Compound; Case; Method; Remark; Electronic free energy with respect to AbA BcB stacking under electron doping of 3×10¹³ cm⁻² [meV per unit cell]
a parallel bilayer of WSe2 midway between AbA BcB and AbA CaC stacking; sites lettered from the bottom, anions in capitals, doped by two symmetric gates, carriers at 300 K, atoms held fixed; LDA; not checked against measurements; 18.41
a parallel bilayer of WS2 midway between AbA BcB and AbA CaC stacking; sites lettered from the bottom, anions in capitals, doped by two symmetric gates, carriers at 300 K, atoms held fixed; r²SCAN+rVV10; not checked against measurements; 13.67